{"compound": "amorphous InGaZnO4", "system": "In atom (bonded to 5 O; to 6 O without the defect; 2.33 Å from the defect) at an O vacancy (charge +2; the missing O was bonded to 1 In, 2 Ga and 1 Zn; nearest metals In at 2.3 Å, Zn at 2.3 Å, Ga at 2.4 Å, Ga at 2.7 Å and Ga at 2.9 Å)", "method": "LAK on r2SCAN geometries", "remark": "such values missed their lab check, which had only other elements; a learned potential made the glass; includes a lasting rearrangement of the glass", "quadrupole coupling C_Q of ¹¹⁵In [MHz]": 232}